Relaxed structures from a DFT study of interstitial H in amorphous In-La oxide (In:La = 5:1)

They can include metastable forms and reference structures, such as a clean host or a free molecule. Learned potentials proposed many of the starting structures, and made any amorphous part.

A periodic cell (HIn50La10O90, charge -1), relaxed in HSE06:
151
Lattice="12.8158 0 0 0 12.8158 0 0 0 12.8158" pbc="T T T"
In 3.441 10.771 0.049
O 11.502 11.438 0.11
In 9.471 7.962 0.336
O 8.409 9.747 0.408
O 1.261 10.341 0.513
O 2.673 12.672 0.713
O 6.168 7.926 0.868
In 7.228 0.731 1.022
O 4.324 3.65 1.015
In 9.679 11.241 1.019
In 0.443 12.37 1.027
In 4.085 7.854 1.242
In 3.447 1.719 1.26
O 2.009 7.325 1.399
In 6.507 10.053 1.366
O 9.889 4.476 1.564
O 11.367 7.795 1.561
O 12.537 1.444 1.72
In 11.575 5.701 1.674
O 7.936 2.426 1.94
In 10.136 2.357 1.927
O 6.879 5.354 1.908
O 4.135 9.901 1.905
O 5.358 1.346 1.984
In 6.096 3.435 2.13
La 2.542 5.05 2.135
O 0.258 4.386 2.157
O 8.716 7.343 2.254
O 6.942 11.902 2.371
La 0.875 9.065 2.61
O 2.341 2.655 2.742
In 6.604 7.255 2.946
O 9.819 10.566 2.934
O 0.041 11.417 2.917
O 9.625 0.62 3.065
In 8.788 5.267 3.114
O 4.468 7.27 3.317
In 10.103 8.453 3.303
O 6.515 9.31 3.41
In 0.277 2.453 3.451
In 5.585 0.215 3.676
In 11.051 12.149 3.785
O 11.009 2.844 3.897
O 10.821 5.971 3.87
In 4.403 9.611 3.982
O 5.422 3.501 4.117
O 11.912 8.854 4.204
O 2.315 10.304 4.348
O 3.716 0.814 4.392
O 2.747 4.921 4.508
O 1.482 7.544 4.544
O 8.506 3.721 4.587
O 7.511 6.245 4.565
O 12.456 0.614 4.749
In 8.873 1.693 4.722
In 3.446 2.858 4.684
La 7.794 10.883 4.824
In 0.988 11.846 4.823
O 5.176 11.331 4.913
O 7.103 0.643 5.026
In 12.382 6.892 4.999
O 9.181 8.851 5.15
O 1.202 2.737 5.305
In 3.792 6.505 5.323
In 10.799 4.174 5.445
In 6.66 4.371 5.572
O 10.172 11.568 5.568
O 3.863 8.584 5.764
In 1.74 8.962 6.055
In 11.013 9.625 6.124
In 3.736 12.436 6.076
O 12.509 5.197 6.158
In 8.013 7.436 6.328
O 0.199 10.471 6.268
O 5.49 5.91 6.4
O 1.713 0.011 6.544
In 1.66 4.46 6.473
O 6.712 9.353 6.533
In 0.088 1.509 6.727
O 3.664 3.531 6.721
O 9.523 5.114 6.809
O 11.709 7.774 6.764
O 9.124 1.456 6.854
O 11.366 2.937 7.205
O 2.567 6.22 7.157
O 7.853 11.924 7.233
In 6.889 1.031 7.258
O 7.051 3.159 7.254
O 4.746 0.85 7.374
In 4.826 9.414 7.427
O 3.541 11.029 7.626
In 9.972 12.4 7.601
In 10.914 6.264 7.913
O 9.953 10.14 7.876
O 11.982 0.072 8.046
H 8.001 5.525 8.012
O 1.275 3.053 8.105
In 9.097 3.327 8.095
O 1.59 8.951 8.115
In 7.777 10.091 8.167
In 3.389 2.395 8.363
La 1.002 11.294 8.434
La 4.996 5.712 8.699
O 4.566 7.965 8.792
O 7.578 5.421 8.875
In 1.725 7.071 8.889
In 12.298 3.74 8.974
O 12.753 5.905 9.132
In 4.509 12.275 9.142
O 5.877 10.627 9.196
O 2.734 0.693 9.288
O 6.313 0.679 9.396
O 10.379 4.64 9.375
O 10.292 7.502 9.5
In 10.296 9.78 9.908
O 9.498 11.902 9.856
O 8.59 2.471 9.973
O 4.585 3.433 9.974
In 8.235 7.095 9.978
O 8.123 9.246 10.059
O 12.248 10.652 10.099
O 2.987 6.039 10.203
In 6.529 2.489 10.585
O 12.048 2.596 10.605
O 6.235 6.8 10.687
La 5.306 8.864 10.811
In 11.747 6.784 10.887
O 3.309 11.492 10.852
La 7.335 11.97 10.955
La 10.987 0.491 11.12
O 0.686 7.917 11.091
In 2.344 0.477 11.314
La 9.46 4.045 11.64
O 10.868 8.725 11.738
In 3.661 4.19 11.79
O 0.396 0.442 11.893
O 6.999 4.038 11.928
In 12.69 9.794 11.919
O 6.311 0.979 12.019
O 8.668 6.468 11.98
In 2.241 6.892 12.027
O 2.635 2.326 12.155
O 3.446 8.713 12.179
O 11.587 5.332 12.317
O 5.662 10.749 12.4
O 1.799 4.878 12.549
La 0.188 3.07 12.63
In 6.503 5.951 12.632
O 10.555 2.27 12.739
O 8.822 12.701 12.713
O 4.298 6.054 12.809

A periodic cell (HIn50La10O90, charge -1), relaxed in r2SCAN:
151
Lattice="12.8158 0 0 0 12.8158 0 0 0 12.8158" pbc="T T T"
O 11.463 11.505 0.1
In 9.425 8.121 0.376
O 8.421 9.943 0.474
O 1.268 10.388 0.464
O 2.618 12.729 0.609
O 6.162 7.972 0.814
In 0.396 12.444 0.938
In 7.228 0.788 1.008
O 4.223 3.714 0.991
In 3.437 1.75 1.175
In 4.067 7.927 1.234
In 9.676 11.463 1.182
O 1.991 7.381 1.356
In 6.48 10.125 1.367
O 9.904 4.42 1.642
O 11.396 7.876 1.56
O 12.568 1.551 1.68
In 11.547 5.766 1.678
In 10.462 2.306 1.863
In 6.086 3.492 1.948
O 4.188 9.986 1.869
O 5.357 1.423 1.972
O 6.915 5.386 1.956
La 2.491 5.088 2.122
O 7.985 2.395 2.191
O 0.203 4.395 2.199
O 8.707 7.381 2.272
O 6.989 11.975 2.372
La 0.801 9.07 2.545
O 2.371 2.658 2.716
O 9.771 0.474 2.763
O 0.066 11.438 2.837
In 6.617 7.292 2.897
O 9.855 10.546 3.032
In 8.832 5.271 3.197
O 4.471 7.329 3.299
In 10.107 8.422 3.376
O 6.536 9.332 3.394
In 0.354 2.457 3.485
In 5.631 0.269 3.667
O 10.763 6.133 3.793
O 10.933 2.704 3.925
In 11.122 12.138 3.859
In 4.426 9.619 3.984
O 5.552 3.426 4.07
In 8.688 1.838 4.151
O 11.942 8.841 4.238
O 2.337 10.209 4.241
O 3.74 0.774 4.378
O 2.842 4.896 4.481
O 7.458 6.205 4.544
O 1.526 7.45 4.485
In 3.539 2.837 4.631
O 12.613 0.598 4.676
In 1.133 11.812 4.706
O 8.657 3.813 4.896
In 12.414 6.783 4.926
La 7.835 10.893 4.878
O 5.253 11.354 4.867
O 7.223 0.705 5.023
O 9.155 8.833 5.245
O 1.404 2.654 5.297
In 3.756 6.563 5.278
In 6.562 4.348 5.634
O 10.22 11.614 5.644
In 10.779 3.824 5.694
O 3.819 8.608 5.789
O 12.527 5.017 5.977
In 1.648 8.896 6.02
In 11.066 9.633 6.143
In 3.871 12.399 6.093
In 7.696 7.472 6.208
O 0.242 10.503 6.197
In 1.736 4.419 6.429
O 5.564 6.097 6.356
O 6.628 9.347 6.396
O 1.848 12.69 6.508
In 0.357 1.298 6.721
O 3.844 3.608 6.692
H 9.334 6.598 6.668
O 12.021 7.816 6.724
O 11.612 2.492 7.036
O 2.565 6.206 7.145
O 7.841 11.786 7.243
O 4.857 0.879 7.342
In 6.973 0.975 7.353
O 9.012 1.49 7.443
O 6.881 3.345 7.455
In 4.807 9.302 7.505
O 3.619 11.007 7.643
O 10.323 4.52 7.678
In 9.981 12.395 7.678
In 10.861 6.524 7.798
O 9.931 9.998 7.891
O 1.401 3.085 8.108
O 1.58 8.923 8.095
O 12.074 12.735 8.099
In 7.749 9.883 8.209
In 3.55 2.435 8.333
O 7.305 7.654 8.26
In 8.749 3.338 8.504
La 1.059 11.209 8.483
In 12.245 3.729 8.633
La 4.974 5.741 8.661
In 1.703 7.046 8.897
O 4.289 7.929 8.92
O 12.606 5.862 9.077
O 2.81 0.739 9.222
O 5.864 10.5 9.204
In 4.529 12.22 9.179
O 6.294 0.605 9.477
O 10.301 7.509 9.525
O 8.656 4.984 9.8
O 9.524 11.903 9.832
O 4.676 3.45 10
In 8.242 7.011 10.014
In 10.276 9.788 9.956
O 12.248 10.588 10.088
O 2.939 5.891 10.199
O 8.164 9.346 10.288
O 8.51 2.289 10.375
O 11.682 2.952 10.413
O 6.185 6.535 10.632
In 6.422 2.391 10.8
La 5.409 8.746 10.834
O 3.172 11.489 10.78
In 11.753 6.806 10.898
La 10.853 0.65 10.992
O 0.715 7.912 10.981
La 7.382 11.863 10.985
In 2.289 0.538 11.226
In 3.612 4.267 11.731
O 0.311 0.638 11.78
O 10.888 8.697 11.769
La 9.292 4.115 11.876
In 12.66 9.82 11.933
In 2.252 6.943 12
O 6.091 0.84 12.122
O 2.6 2.4 12.062
O 8.543 6.58 12.141
O 3.461 8.736 12.131
O 11.514 5.374 12.341
O 5.63 10.718 12.34
La 0.148 3.191 12.429
O 6.811 3.839 12.416
O 1.729 4.952 12.555
O 8.816 0.001 12.681
O 10.628 2.313 12.672
In 6.469 5.958 12.672
O 4.268 6.113 12.814
In 3.431 10.804 12.791

A periodic cell (HIn50La10O90, charge -1), relaxed in HSE06:
151
Lattice="12.8158 0 0 0 12.8158 0 0 0 12.8158" pbc="T T T"
O 11.471 11.509 0.077
In 9.431 8.085 0.374
O 8.416 9.883 0.494
O 1.252 10.376 0.46
O 2.612 12.722 0.624
O 6.149 7.964 0.822
In 0.403 12.427 0.943
In 7.2 0.77 1.012
O 4.206 3.721 1.003
In 9.693 11.382 1.113
In 3.412 1.752 1.186
In 4.066 7.929 1.216
O 2.008 7.389 1.337
In 6.478 10.112 1.366
O 11.373 7.881 1.547
O 12.637 1.53 1.696
O 9.894 4.429 1.663
In 11.54 5.77 1.668
O 4.198 9.982 1.852
O 5.316 1.411 1.974
In 10.573 2.367 1.956
In 6.051 3.509 1.951
O 0.244 4.436 2.041
O 6.905 5.392 1.954
O 7.89 2.41 2.138
La 2.47 5.105 2.101
O 8.697 7.393 2.285
O 6.956 11.97 2.374
La 0.759 9.043 2.534
O 2.409 2.686 2.745
O 0.006 11.416 2.835
O 9.767 0.657 2.935
In 6.611 7.286 2.895
O 9.822 10.608 3.006
In 8.845 5.296 3.207
O 4.472 7.333 3.296
In 10.086 8.457 3.363
O 6.521 9.325 3.393
In 0.454 2.417 3.508
In 5.56 0.204 3.635
O 10.762 6.177 3.75
O 11.251 2.926 3.872
In 11.076 12.164 3.869
In 4.397 9.593 3.959
In 8.448 1.856 4.087
O 5.609 3.429 4.096
O 11.9 8.852 4.236
O 2.298 10.154 4.189
O 3.751 0.804 4.412
O 2.877 4.9 4.468
O 1.451 7.433 4.455
O 7.461 6.187 4.555
O 12.625 0.557 4.667
In 3.592 2.86 4.659
In 1.082 11.723 4.7
O 8.734 3.76 4.843
In 12.358 6.779 4.944
La 7.798 10.89 4.901
O 5.18 11.323 4.864
O 7.123 0.659 5.031
O 9.13 8.842 5.23
O 1.467 2.61 5.347
In 3.795 6.543 5.286
O 10.207 11.583 5.643
In 10.846 3.761 5.699
In 6.59 4.368 5.659
O 3.81 8.593 5.772
O 12.552 5.015 5.975
In 1.653 8.837 5.992
In 11.04 9.619 6.148
In 3.86 12.426 6.11
In 7.713 7.48 6.199
O 0.243 10.426 6.194
In 1.744 4.412 6.422
O 5.58 6.095 6.377
O 6.625 9.345 6.405
O 1.83 12.617 6.472
H 9.319 6.52 6.623
In 0.347 1.224 6.675
O 3.867 3.617 6.707
O 11.923 7.781 6.731
O 11.683 2.472 7.071
O 2.562 6.213 7.119
O 7.832 11.776 7.248
O 4.856 0.88 7.367
In 6.975 0.966 7.377
O 6.95 3.329 7.425
O 9.012 1.453 7.519
In 4.801 9.345 7.47
O 10.345 4.468 7.656
O 3.62 11.026 7.659
In 9.98 12.369 7.694
In 10.795 6.481 7.821
O 9.925 10.019 7.903
O 12.088 12.66 8.017
O 1.575 8.866 8.061
O 1.453 3.2 8.171
O 7.418 7.68 8.242
In 7.747 9.88 8.22
In 3.539 2.47 8.354
La 1.036 11.146 8.441
In 8.776 3.326 8.53
In 12.278 3.707 8.663
La 4.921 5.794 8.679
In 1.616 6.994 8.858
O 4.394 7.981 8.896
O 12.567 5.851 9.086
O 2.823 0.775 9.241
O 5.876 10.546 9.219
In 4.521 12.246 9.188
O 6.289 0.632 9.487
O 10.297 7.514 9.53
O 8.75 4.99 9.808
O 9.555 11.925 9.868
O 4.67 3.476 10.02
In 8.251 6.994 10.017
In 10.27 9.803 9.962
O 2.929 5.962 10.148
O 12.267 10.537 10.063
O 8.161 9.379 10.292
O 8.506 2.317 10.412
O 11.703 2.924 10.432
O 6.203 6.569 10.617
In 6.421 2.413 10.811
La 5.441 8.786 10.824
O 3.19 11.529 10.803
In 11.731 6.813 10.902
O 0.691 7.897 11.004
La 7.379 11.894 10.961
La 10.836 0.682 11.075
In 2.267 0.545 11.227
In 3.618 4.257 11.745
O 0.304 0.638 11.793
O 10.876 8.716 11.77
La 9.276 4.115 11.92
In 12.67 9.806 11.911
In 2.272 6.959 11.966
O 6.124 0.853 12.112
O 2.601 2.39 12.085
O 8.532 6.571 12.145
O 3.484 8.747 12.115
O 11.475 5.387 12.331
O 5.654 10.731 12.346
La 0.156 3.212 12.445
O 6.789 3.877 12.385
O 1.756 4.963 12.488
In 6.457 5.973 12.661
O 8.808 12.787 12.724
O 10.641 2.335 12.753
O 4.269 6.112 12.785
In 3.435 10.808 12.789

A periodic cell (HIn50La10O90, charge -1), relaxed in r2SCAN:
151
Lattice="12.8158 0 0 0 12.8158 0 0 0 12.8158" pbc="T T T"
O 11.502 11.469 0.123
In 9.457 8.055 0.385
O 8.392 9.848 0.427
O 1.299 10.353 0.472
O 2.673 12.702 0.698
O 6.228 7.931 0.751
In 7.238 0.791 1.008
In 0.449 12.378 1.012
O 4.276 3.747 1.091
In 9.68 11.322 1.102
O 2.154 7.425 1.245
In 4.165 7.853 1.153
In 3.42 1.78 1.295
In 6.485 10.103 1.38
O 9.96 4.469 1.619
O 11.249 7.915 1.609
O 12.449 1.347 1.79
O 6.895 5.344 1.843
In 11.642 5.777 1.877
O 4.226 9.912 1.855
O 5.35 1.397 1.994
In 10.197 2.349 1.979
O 7.95 2.462 1.99
O 0.08 4.073 2.09
In 6.063 3.466 2.164
La 2.226 5.171 2.253
O 8.671 7.333 2.281
O 6.943 11.944 2.371
La 0.703 8.954 2.454
O 2.317 2.672 2.821
In 6.589 7.241 2.836
O 0.045 11.376 2.902
O 9.621 0.559 3.001
O 0.463 6.625 3.049
O 9.753 10.544 3.006
In 8.766 5.221 3.109
O 4.446 7.261 3.312
In 10.037 8.416 3.393
O 6.496 9.273 3.414
In 0.252 2.359 3.499
In 5.584 0.228 3.671
In 11.073 12.126 3.768
O 10.672 5.977 4.003
In 4.344 9.557 3.972
O 10.936 2.735 4.074
O 5.391 3.58 4.176
O 11.829 8.943 4.294
O 2.226 10.079 4.268
O 3.724 0.839 4.413
O 7.382 6.148 4.492
O 8.463 3.673 4.621
O 2.718 5.016 4.62
In 8.937 1.646 4.726
In 3.429 2.885 4.701
O 12.492 0.558 4.77
In 1.026 11.733 4.805
La 7.738 10.872 4.858
O 5.126 11.314 4.866
In 12.571 6.927 4.987
O 7.104 0.649 5.057
O 9.023 8.746 5.246
O 1.158 2.775 5.362
In 3.966 6.451 5.391
In 10.765 4.27 5.465
O 10.116 11.649 5.569
In 6.699 4.257 5.662
O 3.818 8.509 5.795
In 1.592 8.711 6.026
In 7.487 7.414 6.111
H 10.155 7.64 6.066
In 11.028 9.776 6.118
In 3.758 12.431 6.09
O 12.493 5.259 6.261
O 0.192 10.482 6.332
In 1.664 4.497 6.521
O 5.712 6.024 6.502
O 11.025 7.625 6.528
O 6.535 9.29 6.49
O 1.728 12.803 6.513
In 0.074 1.485 6.732
O 3.744 3.592 6.745
O 9.415 5.073 6.837
O 9.066 1.44 6.906
In 6.92 0.961 7.302
O 2.697 6.165 7.276
O 7.814 11.771 7.263
O 4.783 0.848 7.381
O 11.29 3.034 7.374
O 6.983 3.203 7.467
In 4.694 9.332 7.545
O 3.54 11.041 7.657
In 9.924 12.384 7.671
O 10.004 10.161 7.889
In 10.749 6.198 8.028
O 8.126 7.644 8.008
O 11.963 0.137 8.074
O 1.348 2.997 8.108
O 1.579 8.96 8.138
In 9.082 3.331 8.15
In 7.803 9.832 8.166
In 3.488 2.365 8.36
La 1.06 11.303 8.45
La 4.839 5.613 8.751
In 1.722 7.105 8.941
O 4.402 7.884 8.945
In 12.455 3.742 8.98
O 12.634 5.856 9.136
O 5.852 10.464 9.199
In 4.537 12.206 9.194
O 2.762 0.689 9.28
O 6.353 0.579 9.406
O 9.628 5.091 9.546
O 10.522 7.664 9.524
O 9.529 11.947 9.85
O 8.655 2.398 10.01
O 4.63 3.381 10.005
In 8.464 7 9.954
In 10.318 9.822 9.952
O 12.258 10.739 10.096
O 2.848 5.835 10.176
O 8.188 9.312 10.232
O 6.445 6.496 10.393
In 6.568 2.4 10.601
O 11.744 2.917 10.642
O 3.236 11.492 10.829
La 5.525 8.686 10.854
In 11.779 6.844 10.997
O 0.76 7.939 10.991
La 7.384 11.839 10.979
La 10.927 0.562 11.111
In 2.348 0.514 11.32
La 9.502 4.062 11.769
O 10.924 8.776 11.808
O 0.369 0.583 11.867
In 3.679 4.192 11.855
In 12.725 9.858 11.878
O 6.254 0.902 12.024
O 7.051 3.92 11.981
In 2.309 6.905 11.967
O 8.671 6.527 12.053
O 3.545 8.718 12.058
O 2.624 2.368 12.172
O 5.668 10.708 12.343
O 11.616 5.427 12.448
In 6.597 5.879 12.537
O 4.456 6.116 12.506
O 1.809 4.934 12.649
La 0.169 3.114 12.679
O 8.837 12.74 12.699
O 10.58 2.239 12.787
In 3.471 10.757 12.808

A periodic cell (HIn50La10O90, charge -1), relaxed in HSE06:
151
Lattice="12.8158 0 0 0 12.8158 0 0 0 12.8158" pbc="T T T"
In 3.478 10.765 0.003
O 11.515 11.485 0.093
In 9.465 8.013 0.402
O 8.394 9.788 0.458
O 1.285 10.342 0.472
O 2.666 12.695 0.708
O 6.208 7.921 0.769
In 7.233 0.755 1.014
In 9.708 11.251 1.04
In 0.454 12.37 1.011
O 4.293 3.723 1.098
O 2.161 7.414 1.239
In 4.157 7.86 1.157
In 3.421 1.766 1.314
In 6.489 10.097 1.386
O 9.939 4.487 1.645
O 11.234 7.898 1.623
O 12.498 1.346 1.772
O 4.233 9.913 1.85
O 7.933 2.459 1.914
O 6.889 5.347 1.86
In 11.628 5.763 1.901
O 5.35 1.381 2.002
In 10.147 2.379 1.993
O 0.087 4.076 2.074
In 6.076 3.459 2.167
La 2.206 5.168 2.245
O 8.671 7.332 2.312
La 0.689 8.94 2.449
O 6.928 11.935 2.384
O 2.324 2.678 2.82
In 6.586 7.242 2.844
O 0.006 11.361 2.892
O 0.459 6.622 3.031
O 9.754 10.57 2.974
O 9.616 0.621 3.066
In 8.771 5.24 3.153
O 4.454 7.287 3.322
In 10.023 8.451 3.386
O 6.497 9.277 3.419
In 0.254 2.353 3.486
In 5.596 0.229 3.687
In 11.046 12.141 3.762
O 10.685 5.951 4.021
In 4.338 9.564 3.962
O 10.954 2.763 4.072
O 5.398 3.566 4.167
O 2.211 10.064 4.241
O 11.812 8.919 4.29
O 3.756 0.851 4.427
O 7.375 6.167 4.514
O 8.412 3.663 4.592
O 2.752 5.022 4.604
O 12.492 0.54 4.749
In 3.443 2.886 4.68
In 8.935 1.67 4.776
In 0.99 11.693 4.789
La 7.736 10.874 4.86
O 5.109 11.312 4.873
In 12.588 6.921 4.974
O 7.117 0.629 5.071
O 9.02 8.759 5.242
O 1.171 2.747 5.347
In 3.964 6.467 5.399
In 10.853 4.263 5.484
O 10.116 11.616 5.561
In 6.674 4.254 5.658
O 3.824 8.526 5.795
H 10.18 7.588 6.036
In 1.599 8.696 6.012
In 7.475 7.428 6.121
In 11.01 9.748 6.113
In 3.752 12.445 6.093
O 12.575 5.24 6.196
O 0.177 10.445 6.315
In 1.7 4.471 6.5
O 5.701 6.018 6.512
O 11.027 7.588 6.526
O 6.557 9.295 6.522
O 1.719 12.758 6.474
In 0.083 1.465 6.7
O 3.743 3.56 6.726
O 9.473 5.001 6.841
O 9.08 1.426 6.925
In 6.921 0.947 7.305
O 2.695 6.159 7.277
O 7.837 11.769 7.277
O 4.785 0.837 7.39
O 11.345 2.998 7.351
O 7.001 3.174 7.427
In 4.702 9.375 7.529
O 3.535 11.056 7.668
In 9.943 12.367 7.667
O 10.018 10.153 7.899
O 11.983 0.097 8.015
O 8.217 7.612 7.983
O 1.371 3.026 8.117
In 9.068 3.319 8.148
In 10.633 6.24 8.069
O 1.566 8.932 8.123
In 7.828 9.832 8.165
In 3.502 2.385 8.37
La 1.036 11.269 8.404
La 4.798 5.683 8.78
In 1.616 7.071 8.903
O 4.496 7.934 8.921
In 12.457 3.735 8.96
O 12.558 5.853 9.115
O 5.862 10.514 9.209
In 4.529 12.226 9.197
O 2.788 0.719 9.301
O 6.346 0.613 9.408
O 9.544 5.113 9.554
O 10.496 7.673 9.581
O 9.559 11.956 9.866
O 8.653 2.421 10.009
O 4.62 3.415 10.018
In 8.424 7.025 9.979
In 10.322 9.834 9.966
O 2.817 5.919 10.141
O 12.284 10.691 10.072
O 8.182 9.326 10.209
O 6.423 6.558 10.422
In 6.572 2.425 10.607
O 11.753 2.929 10.635
La 5.522 8.742 10.853
O 3.265 11.528 10.859
La 7.38 11.879 10.949
In 11.762 6.851 11.021
O 0.737 7.918 11.013
La 10.917 0.583 11.162
In 2.336 0.52 11.323
La 9.491 4.081 11.767
O 10.918 8.803 11.835
O 0.364 0.588 11.86
O 7.057 3.965 11.942
In 3.686 4.169 11.893
In 12.737 9.85 11.864
O 6.302 0.919 12.016
In 2.319 6.909 11.956
O 8.654 6.528 12.063
O 3.554 8.729 12.067
O 2.625 2.354 12.201
O 5.697 10.725 12.357
O 11.585 5.435 12.455
O 4.441 6.097 12.507
O 1.816 4.929 12.627
In 6.578 5.893 12.551
La 0.164 3.112 12.68
O 8.834 12.699 12.714
O 10.575 2.261 12.811
